{"compound": "La2Cu2Ga", "space_group": "#127", "system": "(101)-oriented surface, 3.5 Å thick layer", "method": "PBEsol", "surface energy [J/m²]": 1.12}
{"compound": "SrMg2H6", "space_group": "#123", "system": "neutral vacancy on the H sublattice (site 3 of 3), supercell of 72 atoms", "method": "LDA", "net spin moment of the cell [μB]": 1, "largest spin moment on one atom [μB]": 0.036}
{"compound": "In2AlGa3P4As2", "space_group": "#5", "method": "PBEsol", "bulk modulus [GPa]": 74}
{"compound": "Hf2AgCu", "space_group": "#99", "system": "(110)-oriented surface, 11.7 Å thick layer", "method": "HSE06", "work function [eV]": 4.33}
{"compound": "Pd2In3", "space_group": "#164", "system": "Pb substitutional on In (6-fold site), Pb doping level: 3.7%", "method": "r2SCAN", "change in volume per atom [%]": 0.792}
{"compound": "GdPdIn", "space_group": "#189", "system": "(10-10)-oriented surface, 13.1 Å thick layer", "method": "PBEsol", "work function [eV]": 3.29}
{"compound": "LaAuAgGe2", "space_group": "#119", "system": "(100)-oriented surface, 6.5 Å thick layer", "method": "HSE06", "remark": "doubtful: it includes the strain energy of another functional's geometry", "surface energy [J/m²]": 1.19}
{"compound": "Hf4NiAl", "space_group": "#124", "system": "(101)-oriented surface, 6.1 Å thick layer", "method": "HSE06", "theoretical band gap [eV]": 0.00}
{"compound": "In5Ga3P6As2", "space_group": "#6", "method": "r2SCAN", "lattice constant a [Å]": 7.091, "lattice constant b [Å]": 4.089, "lattice constant c [Å]": 13.62}
{"compound": "La2YO3", "space_group": "#164", "method": "BEEF-vdW", "remark": "doubtful: it includes the strain energy of another functional's geometry", "energy of formation [eV per atom]": -2.92}
{"compound": "Sb4Se3", "space_group": "#166", "system": "neutral vacancy on the Se sublattice (6-fold site), supercell of 28 atoms", "method": "OFR2", "theoretical gap between filled and empty levels [eV]": 0.000}
{"compound": "BaY2S3", "space_group": "#164", "system": "(10-10)-oriented surface, 6.9 Å thick layer", "method": "r2SCAN", "mean distance to the nearest neighbour [Å]": 2.664, "distance between the film's outermost nuclei [Å]": 5.751, "shortest distance between two atoms [Å]": 2.522}
{"compound": "SrLa3Al8", "space_group": "#8", "system": "neutral vacancy on the La sublattice (next to 12 Al, 1 La and 3 Sr), 36-atom simulation cell, with respect to the elemental phases", "method": "MS0", "remark": "doubtful: it includes the strain energy of another functional's geometry", "defect formation energy [eV]": 2.03}
{"compound": "TaNbVWTe8", "space_group": "Cm", "method": "rVV10", "energy of formation [eV per atom]": -0.20}
{"compound": "LuPb2", "space_group": "I4/mmm", "system": "(100) surface, 9.6 Å film", "method": "HISS", "density of states within about 0.2 eV of the Fermi level [states/eV per atom]": 0.682}
{"compound": "Ba2Pd6CuP", "space_group": "R-3m", "method": "HSEsol", "density of states within about 0.2 eV of the Fermi level [states/eV per atom]": 0.150}